We ran DFT-HSE06 on rhombohedral Sr2AuAl (space group R3m, rhombohedral) and found that its DOS near EF (about ±0.2 eV) is 0.710 states/eV per atom.